compound; space group; case; functional; remark; result; lab value
Mg-substituted ZnO in the layered hexagonal phase, kept flat, with Mg at 33.3% cation-site occupancy; -; clamped to the wurtzite phase's (0001) plane at -1% biaxial strain, one quasi-random Zn32Mg16O48 cell; DFT (LDA); not checked against measurements; "a-axis lattice parameter 3.173 Å; lattice constant c 4.653 Å"; -
L21 AlScNi2; -; -; DFT (r2SCAN); -; a-axis length 6.0077 Å; a = 5.99 Å (MnCu2Al type)
rocksalt-structured Al0.67Sc0.33N with substitutional Gd at a cation fraction of 8.33%; -; stress-free, one quasi-random Al28Sc16Gd4N48 cell; DFT (LDA); not checked against measurements; a-axis lattice parameter 4.273 Å; -
Sc-substituted GaN in the layered hexagonal phase, kept flat, with Sc at 29.2% cation-site occupancy; -; stress-free, one quasi-random Ga34Sc14N48 cell; DFT (LDA); -; "a-axis lattice parameter 3.406 Å; lattice constant c 4.503 Å"; -
boron-doped wurtzite GaN (4.17% of cation sites); -; (0001) film at -2% biaxial strain, one quasi-random Ga46B2N48 cell; DFT (LDA); not checked against measurements; "a-axis lattice parameter 3.064 Å; lattice constant c 5.150 Å"; -
rock salt GaN with Ca on 25% of the cation sites and Ta on 12.5% of the cation sites; -; stress-free, one quasi-random Ga30Ca12Ta6N48 cell; DFT (LDA); not checked against measurements; a-axis lattice parameter 4.473 Å; -
random fcc Cu0.917Zn0.083 solid solution; -; -; DFT (r2SCAN); -; "a-axis lattice constant 3.592 Å; mean Cu-Cu bond distance 2.538 Å; mean Cu-Zn bond length 2.551 Å; mean Zn-Zn bond distance 2.618 Å"; -
Li2Si; R-3m; -; DFT (r2SCAN); -; "a (hexagonal axes) 4.347 Å; cell dimension c referred to hexagonal axes 18.476 Å"; -
Hf0.5Zr0.5O2:Sr (Pca2₁, 3.12% cation-site substitution, 1.56% of O sites vacant for charge balance); -; (001) film at 0% biaxial strain, one quasi-random Zr16Hf15SrO63 cell; r²SCAN+rVV10; not checked against measurements; "a-axis lattice parameter 5.262 Å; unit-cell edge b 5.046 Å; lattice constant c 5.087 Å"; -
Pd5HgP; P4/mmm; -; DFT (r2SCAN); -; "a-axis length 3.946 Å; lattice parameter c 7.038 Å"; -
Mg-substituted ZnO in the layered hexagonal phase, kept flat, with Mg at 50% cation-site occupancy; -; clamped to the wurtzite phase's (0001) plane at +1% biaxial strain, one quasi-random Zn24Mg24O48 cell; r²SCAN+rVV10; not checked against measurements; "a-axis lattice parameter 3.280 Å; lattice constant c 4.528 Å"; -
Hf0.5Zr0.5O2:Ga (Pca2₁, 12.5% cation-site substitution, 3.12% of O sites vacant for charge balance); -; (001) film at +2% biaxial strain, one quasi-random Hf14Zr14Ga4O62 cell; DFT (LDA); "not checked against measurements; the polar phase is strongly distorted"; "a-axis lattice parameter 5.296 Å; unit-cell edge b 5.074 Å; lattice constant c 4.951 Å"; -
zinc blende Al0.67Sc0.33N with Lu on 12.5% of the cation sites; -; stress-free, one quasi-random Al26Sc16Lu6N48 cell; r²SCAN+rVV10; not checked against measurements; a-axis lattice parameter 4.620 Å; -
sphalerite-structure AlN:(B,Lu) with 8.33 at.% B and 8.33 at.% Lu relative to all cations; -; stress-free, one quasi-random Al40B4Lu4N48 cell; r²SCAN+rVV10; not checked against measurements; a-axis lattice parameter 4.368 Å; -
rutile cell of 8 TiO2 formula units with 2 Ti replaced with Al and 1 O atom removed; -; lowest arrangement found, (001) film at +1% biaxial strain, space group Cm, the ideal rutile cell's axes a ≤ b; DFT (LDA); not checked against measurements; "cell length a 4.549 Å; cell parameter along the b axis 4.549 Å; lattice parameter c 2.909 Å; V_f.u. 30.09 Å³; maximum deviation of the cell angles from 90° 1.7 degrees"; -
zinc blende AlN with Mg on 33.3% of the cation sites and Ta on 16.7% of the cation sites; -; stress-free, one quasi-random Al24Mg16Ta8N48 cell; DFT (LDA); not checked against measurements; a-axis lattice parameter 4.522 Å; -
wurtzite GaN with 8.33% Sr and 8.33% Sn on the cation sublattice; -; stress-free, one quasi-random Ga40Sr4Sn4N48 cell; DFT-PBEsol; not checked against measurements; "a-axis lattice parameter 3.273 Å; lattice constant c 5.298 Å"; -
TaNiAs; Pnma; axes b < a < c; DFT (r2SCAN); -; "a-axis length 6.302 Å; unit-cell edge length b 3.664 Å; lattice parameter c 7.290 Å"; -
rutile cell of 16 TiO2 formula units with 2 Ti replaced with Dy and 1 O atom removed; -; lowest arrangement found, stress-free, space group P1, the ideal rutile cell's axes a ≤ b; r²SCAN+rVV10; "not checked against measurements; the rutile cell is partly reconstructed; the rutile cell can't hold a distortion that may lower it"; "cell length a 4.632 Å; cell parameter along the b axis 4.655 Å; lattice parameter c 3.047 Å; V_f.u. 32.80 Å³; maximum deviation of the cell angles from 90° 2.9 degrees"; -
layered hexagonal (held flat) AlN with Sc on 25% of the cation sites; -; clamped to the wurtzite phase's (0001) plane at +2% biaxial strain, one quasi-random Al36Sc12N48 cell; DFT-PBEsol; not checked against measurements; "a-axis lattice parameter 3.291 Å; lattice constant c 4.363 Å"; -
lanthanum-doped wurtzite AlN (16.7% of cation sites); -; stress-free, one quasi-random Al40La8N48 cell; hybrid DFT (HSE06); not checked against measurements; "a-axis lattice parameter 3.248 Å; lattice constant c 5.183 Å"; -
cubic zinc-blende Al0.75Sc0.25N with 12.5% of the cations substituted by In; -; stress-free, one quasi-random Al30Sc12In6N48 cell; DFT (r2SCAN); not checked against measurements; a-axis lattice parameter 4.570 Å; -
CaAl4; I4/mmm; -; DFT (r2SCAN); -; "a-axis length 4.333 Å; lattice parameter c 11.192 Å"; a = 4.358, c = 11.092 Å (BaAl4 type)
yttrium-doped wurtzite Al0.67Sc0.33N (16.7% of cation sites); -; stress-free, one quasi-random Al24Sc16Y8N48 cell; DFT (r2SCAN); not checked against measurements; "a-axis lattice parameter 3.404 Å; lattice constant c 5.038 Å"; -